Simulation summary

r2SCAN+rVV10 gives the etch step (*O)3SiF + HF(g) + NH3(g) → (*O)2SiF2 + *OH + NH3(g) (HF breaking the Si-O back bond, with NH3 as the proton's relay) on a-SiO2 slab carrying 1.4 free OH per nm² of surface (attack on the 1.65 Å bond of the Si with pre-reaction bonds to F (1.58 Å) and O (1.63, 1.63, 1.65 Å), in a cell of 1.45 nm²) (remark: one patch of a glass that a learned potential made; one site of one small amorphous model; the saddle covers only a later part of the step; the surface is metastable, as it has a lower form; so low a frequency is only rough) a lower-bound value of the transition structure's imaginary frequency of 154 cm⁻¹.